Calculated properties

[DFT (r2SCAN)] amorphous phase of InGaZnO4 (270 K/ps quench), Ga atom (bonded to 4 O; 2.67 Å from the defect) at an O vacancy (charge +2; the missing O was bonded to 2 Ga and 1 Zn; nearest metals Ga at 2.1 Å, Ga at 2.7 Å, Zn at 2.7 Å, Ga at 3.4 Å and Zn at 3.9 Å) (remark: such values missed their lab check; a learned potential made the glass): ⁷¹Ga QCC (C_Q) = -23.1 MHz, quadrupole asymmetry parameter η = 0.88